crystal & case & method & remark & lower principal strain of the electrode to fit the film (positive if tensile) [%] & higher principal strain of the electrode to fit the film (positive if tensile) [%] \\
\hline
a shorted capacitor of wurtzite AlN (0001) between Pt(111) electrodes & 8 cation planes thick, fcc Pt strained to fit the film, single domain & r²SCAN+rVV10 & not checked against measurements & -3.5 & -3.5 \\
a shorted capacitor of tetragonal (P42/nmc) HfO2 (100) between Ru(0001) electrodes & 8 cation planes thick, clamped to the polar phase's lattice, pseudocubic indices, fourfold axis in the plane along the polar phase's long axis, hcp Ru strained to fit the film, abrupt single-domain model & r²SCAN+rVV10 & not checked against measurements & -6.4 & 2.2 \\
polar Pca2_1 ZrO2(001) slab between the (110) faces of two molybdenum electrodes shorted together & ferroelectric thickness 10 cation layers, mismatch strain applied to the bcc Mo metal, abrupt junctions, one domain, P referred to centrosymmetric cubic fluorite & r²SCAN+rVV10 & not checked against measurements & 1.2 & 3.0 \\